DFT results

When NbI5(ads) → NbI4(ads) + I(ads) on Si-terminated NbSi2(10-12), CH3-precovered at 6.5 nm⁻² (slab area 1.53 × 10⁻¹⁴ cm² per cell) is calculated with harmonic transition-state theory on RPBE//rev-vdW-DF2 (remark: the surface itself rearranges; includes a transfer of charge that depends on the cell, and is probably overstated; the barrier may be far too high, as the path may not begin at the reactant's lowest pose; the layer rearranges into a higher form than its reference, and a lower one may exist; may include a further rebuilding of the surface; may be too fast, as any rise to the separated fragments isn't counted), the base-10 logarithm of the forward reaction rate constant in s⁻¹ at 200 °C is -34.7, the base-10 logarithm of the forward reaction rate constant in s⁻¹ at 300 °C is -26.7 and the base-10 logarithm of the forward reaction rate constant in s⁻¹ at 400 °C is -21.1.
When Ir(acac)(CO)2* → Ir(CH3C(O)CC(CH3)O)(CO)2* + H* on Ir(211) with 7.7 preadsorbed O atoms per nm² (1.82 nm² cell, acac: acetylacetonate) is calculated with harmonic transition-state theory on r2SCAN+rVV10//rev-vdW-DF2 (remark: the same calculation in rev-vdW-DF2 missed its lab check on clean surfaces' barriers; an adsorbed state may be short-lived; it may split as it lands; may be too fast, as any rise to the separated fragments isn't counted), the base-10 logarithm of the forward reaction rate constant in s⁻¹ at 200 °C is 0.7, the base-10 logarithm of the forward reaction rate constant in s⁻¹ at 300 °C is 3.0 and the base-10 logarithm of the forward reaction rate constant in s⁻¹ at 400 °C is 4.6.